Simulation summary

1. Li3Co2NiO6 in C2/m, no. 12, under biaxial strain of -1.6% in the (001) plane: PBEsol longest center-to-vertex distance in the Li coordination polyhedron 2.136 Å, out-of-plane strain ε⊥ for the (001) orientation 1.361 %
2. monoclinic Li2ZrO3 in C2/c, +1.5% biaxial strain in the (001) plane: PBE longest center-to-vertex distance in the Li coordination polyhedron 2.485 Å, out-of-plane strain ε⊥ for the (001) orientation -0.623 %